Simulation summary

Calculations on thermal (plasma-free) ALD of Rh on Rh(211), Rh(CH2CHCH2)(CO)2 + CH3OH chemistry (doses: 10 Pa for 2 s then 100 Pa for 10 s, with 5 s purges) with a mean-field microkinetic model on r2SCAN+rVV10//rev-vdW-DF2 (worse than guessing on published processes) (remark: this model missed its lab check; every site acts as a step edge in the model; the precursor already loosens a ligand as it lands; the model has no sink for the precursor's carbon, so any that stays limits growth; the slab's lower magnetic state isn't used; no growth of Rh, with solid C favoured; that may be false, as this functional puts deposition too far uphill) yield a net Rh growth per cycle (100 °C) of 0.00 atoms/nm², a net Rh growth per cycle (200 °C) of 0.00 atoms/nm² and a net Rh growth per cycle (400 °C) of 0.091 atoms/nm². With scalar-relativistic CCSD(T), we obtain for an isolated pair of neutral N and Co atoms (lowest electronic state found, classical scattering by the repulsive part of the potential, by centre-of-mass energy) (remark: not checked against measurements; less sure, as one determinant describes the pair poorly) a momentum-transfer cross section (at 1000 eV) of 0.550 Å² and a momentum-transfer cross section (at 3000 eV) of 0.231 Å². With transition-state theory on rev-vdW-DF2//r2SCAN+rVV10, we obtain for the reaction SiHCl3(g) → SiHCl2* + Cl* (dissociative adsorption) at the two atoms of the upper terrace's last dimer (bare Si and bare Si) on stepped Si(001)-(2×1) with rebonded SB steps, H-terminated except at the reaction site (A = 4.73 nm² per surface cell) (remark: r2SCAN+rVV10 missed its lab check on barriers; a bare dimer is flat rather than buckled in some state) a log10 of the rate of crossing the barrier in s⁻¹ (from the gas at 1 Torr, per free site, 400 °C) of 1.4, a log10 of the rate of crossing the barrier in s⁻¹ (from the gas at 1 Torr, per free site, 600 °C) of 1.4, a log10 of the rate of crossing the barrier in s⁻¹ (from the gas at 1 Torr, per free site, 800 °C) of 1.5, a log10 of the rate of crossing the barrier in s⁻¹ (from the gas at 1 Torr, per free site, 1000 °C) of 1.5, a log10 of the rate constant of crossing the barrier in s⁻¹ (from the adsorbed state, 400 °C) of 10.1 and a log10 of the rate constant of crossing the barrier in s⁻¹ (from the adsorbed state, 600 °C) of 10.4. With optB88-vdW//rev-vdW-DF2, we obtain for the reaction H2O* + Cl* → HCl* + OH* on Al-terminated RuAl(100) (remark: the same calculation in rev-vdW-DF2 missed its lab check; a lower minimum lies just before the saddle) an activation barrier from the separately adsorbed reactants of 0.92 eV. With B3LYP-D4/C-PCM, we obtain for the intermediate in the aqueous cleavage of the Si-C bond of SiF3-CH3 (a cluster model of a low-k organosilicate) by OH⁻ (2 further explicit waters, etchant at 1 mol/L, associative path; at this point: adduct) a Si-C distance (bond to the leaving group) of 1.867 Å, a Si-O distance (new bond) of 1.690 Å and an angle between the new bond and the bond to the leaving group of 123 degrees. Calculations on the gas-phase dissociative electron attachment e⁻ + HNEt2 → NEt2 + H⁻ (parent molecule: diethylamine) with PBE0-D3(BJ)//ωB97X-D3(BJ) (remark: not checked against measurements) yield a thermochemical threshold energy at 0 K of 3.20 eV. With r2SCAN+rVV10, we obtain for the reaction Si-H + H2O → Si-OH + H2 of one molecule with one Si-H bond in hydrogenated amorphous SiCN with 39 atomic percent hydrogen (simulated as Si36N22C28H54) (at one 1.5 Å bond picked as typical, with the attacked Si bonded to 1 H, 1 N and 2 C, and the leaving H to 1 Si, at the transition state) (remark: the glass is a bond-switching model) an imaginary wavenumber with the rest of the glass held still of 1092 cm-1, a distance from the attacked Si to the leaving H of 1.77 Å, a distance from the attacked Si to the molecule's O of 1.95 Å, a distance from the molecule's O to the transferred H of 1.29 Å and a distance from the leaving H to the transferred H of 0.96 Å. With hybrid DFT (HSE06), we obtain for the V_N defect in c-boron nitride (charge 0, spin 1/2, about D2d symmetry, nucleus: B with 3 N at 1.53 to 1.60 Å, with the most spin, mean of 4 alike) (remark: in a test radical the isotropic part was over 25% off the all-electron value) an isotropic ¹¹B hyperfine coupling a of 114 MHz and an axial ¹¹B hyperfine coupling b (A∥ = a + 2b) of 13.5 MHz. With HSE06 on r2SCAN geometries, we obtain for an O atom (bonded to 1 In and 3 Zn; 3.34 Å from the defect) at an O vacancy holding two H (charge +2; as one H on metal and a hydroxyl; the missing O was bonded to 2 In and 2 Zn; nearest metals Zn at 2.0 Å, In at 2.1 Å, In at 2.6 Å, Zn at 3.0 Å and Zn at 3.0 Å) in amorphous InZnO_x (In/Zn = 1/2) (remark: such values missed their lab check; a learned potential made the glass) a quadrupole coupling C_Q of ¹⁷O of -2.78 MHz. With scalar-relativistic r2SCAN, we obtain for an isolated system of one neutral carbon atom and one neutral yttrium atom (lowest state identified, spin-unrestricted SCF) an expectation value of S² (1.5 Å apart) of 0.75 and an expectation value of S² (1.6 Å apart) of 0.76. Calculations on electron-impact cracking of Ru(CO)3(N2) gas to Ru(CO)3⁺ + N2 + 2e⁻ with B2GP-PLYP-D3(BJ)//ωB97X-D3(BJ) (remark: not checked against measurements) yield a thermochemical threshold energy at 0 K of 8.76 eV. Calculations on an O atom (neighbours Ga at 1.86 Å (which has 4 O), Ga at 1.99 Å (5 O), Zn at 2.04 Å (4 O), Zn at 2.47 Å (4 O); 2.45 Å from the defect) at an O vacancy holding one H (charge +1; as H on metal; the missing O was bonded to 1 Ga and 3 Zn; nearest metals Ga at 1.8 Å, Zn at 2.1 Å, Zn at 2.3 Å, Zn at 2.8 Å and Zn at 2.9 Å) in amorphous phase of InGaZnO4 (270 K/ps quench) with HSE06 ΔSCF on r2SCAN geometries (remark: not checked against measurements; a learned potential made the glass; without the cell's charged background, about 0.2 eV higher per unit of positive charge) yield a core-level O 1s binding-energy shift (relative to its element's mean in the defect-free film) of 0.40 eV. With B3LYP-D4/C-PCM, we obtain for the first transition state in the aqueous cleavage of the Si-O bond of Si(OH)3-OSiH3 (a cluster model of SiO2) by HF (no further explicit waters, etchant at 1 mol/L, associative path; at this point: Si-F forms and H transfer) a Si-O distance (bond to the leaving group) of 1.624 Å, a magnitude of the imaginary frequency of 320 cm-1, a Si-F distance (forming bond) of 2.247 Å and an angle between the forming bond and the bond to the leaving group of 167 degrees. With rev-vdW-DF2, we obtain for the dissociation of adsorbed CH3CH2OH into adsorbed CH2CH2OH and H on Ru(0001) with 1.3 preadsorbed ethylbenzene molecules per nm² (1.59 nm² cell, PhEt: ethylbenzene) (remark: this method missed its lab check on clean surfaces' barriers) an activation barrier from the adsorbed reactant of 0.84 eV and a reverse activation barrier from the separately adsorbed products of 0.93 eV. With ωB97M-V//ωB97X-D3(BJ), we obtain for the gas-phase dissociative ionization e⁻ + SbMe2(NHMe) → SbMe(NHMe) + CH3⁺ + 2 e⁻ (remark: not checked against measurements) a thermochemical threshold energy at 0 K of 12.19 eV. Calculations on dissociation of adsorbed TiI3 into TiI2* and I* on Si-terminated C54 TiSi2(111) with RPBE//rev-vdW-DF2 yield an activation barrier from the adsorbed reactant of 0.18 eV. With RPBE//rev-vdW-DF2, we obtain for an adlayer of CH3O on the Al termination of Al3Ti(110) (in-plane cell area 1.4 nm²) (remark: not checked against measurements; the surface itself rearranges; may be far too high, as forms that rebuild the surface were set aside) a mean formation energy per adsorbate (12.9 per nm², against CH4(g), H2O(g) and H2(g)) of 1.11 eV. Calculations on the Zn_N defect in zirconium(III) nitride (space group Fm-3m, cubic) with DFT (r2SCAN) yield a Bader charge of Zn of -1.60 e, a magnetic moment of Zn of 0.0 μB, a relaxation volume of 12.9 Å³ and a shortest Zn-Zr distance of 2.44 Å. With DD-PBE0 on HSE06 geometries, we obtain for a Fe_Ga-H_i pair in wurtzite gallium mononitride (charge +1, spin 5/2, about C3v symmetry, nucleus: Ga with 4 N at 1.93 to 2.08 Å, 4.29 Å from the atom with the most spin) a quadrupole coupling eQVzz/h of ⁶⁹Ga of 30.9 MHz and a net spin on the atom (in its Voronoi cell) of 0.020 electrons. Calculations on the Mg_Si defect in 3C-carborundum (space group F-43m, cubic) with hybrid DFT (HSE06) yield a zero phonon line (electron capture at charge -1) of 0.99 eV, a relaxation energy (electron capture at charge -1) of 0.40 eV, a mean phonon energy (electron capture at charge -1) of 81 meV, a lower bound on the Huang Rhys factor (electron capture at charge -1) of 4.9, a classical barrier to nonradiative capture (electron capture at charge -1) of 0.22 eV and an emission peak if radiative (electron capture at charge -1) of 0.59 eV. With rev-vdW-DF2, we obtain for the reaction AlFI* → AlF* + I* on Al/Co-terminated CoAl(110) (remark: this method puts whole depositions too far uphill; a bond is so stretched that an adsorbate may be little more than its pieces) a reaction energy (each species adsorbed separately) of -0.15 eV. With scalar-relativistic r2SCAN, we obtain for an isolated pair of neutral Ca and Ga atoms (lowest electronic state found, spin-unrestricted) a net number of unpaired spins (0.2 Å apart) of 3, a net number of unpaired spins (0.25 Å apart) of 3, a net number of unpaired spins (0.3 Å apart) of 1, a net number of unpaired spins (0.35 Å apart) of 1, a net number of unpaired spins (0.4 Å apart) of 1 and a net number of unpaired spins (0.45 Å apart) of 1. With scalar-relativistic r2SCAN, we obtain for an isolated system of one neutral manganese atom and one neutral tungsten atom (state: lowest found, ratio: interaction energy / unscreened nuclear repulsion energy) (remark: not checked against measurements) a screening function (0.7 Å apart) of 0.0177, a screening function (0.8 Å apart) of 0.0112 and a screening function (0.9 Å apart) of 0.00714. With PBE0-D3(BJ), we obtain for the gas-phase reaction Ti(iPr)(NMe2)3 → TiH(NMe2)3 + propene a magnitude of the transition state's imaginary frequency of 167 cm-1, a C-H distance in the transition state (breaking bond) of 1.907 Å, a Ti-C distance in the transition state (breaking bond) of 2.525 Å and a Ti-H distance in the transition state (forming bond) of 1.731 Å.